| formula | space group | system | method | remark | result |
|---|---|---|---|---|---|
| TaC (tantalum(IV) carbide) | Fm-3m, No. 225 | diffusion of interstitial P, at rest P takes a site of C and pushes that atom out | PBEsol on rescaled r2SCAN geometries | not checked against measurements; the small cell strains the interstitial, raising its energy; the small cell strains the saddle, raising its energy; reaching this path from the most stable site may cost more | 3D migration energy barrier E_m without zero-point correction 2.89 eV; 3D diffusion barrier with r2SCAN zero-point correction 2.88 eV |
| NbC (columbium carbide) | Fm-3m, No. 225 | diffusion of interstitial F, at rest F takes a site of C and pushes that atom out | DFT (r2SCAN) | not checked against measurements | 3D migration energy barrier E_m without zero-point correction 2.11 eV; ZPE-corrected migration barrier for 3D diffusion 2.12 eV |
| Pt (platinum) | Fm-3m, No. 225 | diffusion of interstitial I, on the way I takes a site of Pt and pushes that atom out | r2SCAN+rVV10 on rescaled r2SCAN geometries | not checked against measurements; run without spin, though r2SCAN would give the crystal moments; the small cell strains the interstitial, raising its energy; the small cell strains the saddle, raising its energy | 3D migration energy barrier E_m without zero-point correction 0.52 eV; 3D diffusion barrier with r2SCAN zero-point correction 0.51 eV |
| AuAl2 (gold dialuminide) | Fm-3m, No. 225 | diffusion of interstitial P, at rest P takes a site of Au and pushes that atom out | RPBE on rescaled r2SCAN geometries | not checked against measurements; the lowest interstitial has a host atom off its site, which may take a high barrier to reach; in the undisturbed crystal it would dissolve less, bind to vacancies more strongly and perhaps move faster; reaching this path from the most stable site may cost more | 3D migration energy barrier E_m without zero-point correction 0.82 eV; 3D diffusion barrier with r2SCAN zero-point correction 0.82 eV |
| W | Pm-3n | B migration by the interstitial mechanism | r2SCAN+rVV10 on rescaled r2SCAN geometries | the same calculation in r2SCAN missed its lab check on diffusivities | 3D migration energy barrier E_m without zero-point correction 0.68 eV; 3D diffusion barrier with r2SCAN zero-point correction 0.65 eV |
| Ti2N | P42/mnm | Ar migration by the interstitial mechanism | DFT (r2SCAN) | not checked against measurements; in at least one functional the barrier is too small to resolve | 3D migration energy barrier E_m without zero-point correction 2.55 eV; ZPE-corrected migration barrier for 3D diffusion 2.54 eV |
| Ni3Si | Pm-3m | He migration by the interstitial mechanism | DFT (r2SCAN) | not checked against measurements | 3D migration energy barrier E_m without zero-point correction 0.46 eV; ZPE-corrected migration barrier for 3D diffusion 0.44 eV |
| Ni2Si (dinickel silicide) | Pnma, No. 62 | diffusion of interstitial Ar, at rest Ar takes a site of Si and pushes that atom out | DFT (r2SCAN) | not checked against measurements; the whole cell distorts with the interstitial, so it may depend much on the cell's size; the small cell strains the interstitial, raising its energy; the small cell strains the saddle, raising its energy; one hop wasn't confirmed by a DFT saddle, so a barrier may be higher; a lower path may have been missed; reaching this path from the most stable site may cost more | 3D migration energy barrier E_m without zero-point correction 1.08 eV; ZPE-corrected migration barrier for 3D diffusion 1.06 eV |
| TiB2 | P6/mmm | Cl migration by the interstitial mechanism | RPBE on rescaled r2SCAN geometries | not checked against measurements; the barrier for three-dimensional diffusion is at rougher settings; one hop wasn't confirmed by a DFT saddle, so a barrier may be higher | 3D migration energy barrier E_m without zero-point correction 2.09 eV; 3D diffusion barrier with r2SCAN zero-point correction 2.08 eV |
| Ni2Al3 | P-3m1 | Br migration by the interstitial mechanism, at rest Br takes a site of Ni and pushes that atom out | PBEsol on rescaled r2SCAN geometries | not checked against measurements; the lowest interstitial has a host atom off its site, which may take a high barrier to reach; reaching this path from the most stable site may cost more | 3D migration energy barrier E_m without zero-point correction 2.59 eV; 3D diffusion barrier with r2SCAN zero-point correction 2.58 eV |
| Ti2AlC | P63/mmc, No. 194 | diffusion of interstitial Ar, on the way Ar takes a site of Al and pushes that atom out | r2SCAN+rVV10 on rescaled r2SCAN geometries | not checked against measurements; one hop wasn't confirmed by a DFT saddle, so a barrier may be higher; a lower path may have been missed | 3D migration energy barrier E_m without zero-point correction 6.08 eV; 3D diffusion barrier with r2SCAN zero-point correction 6.08 eV |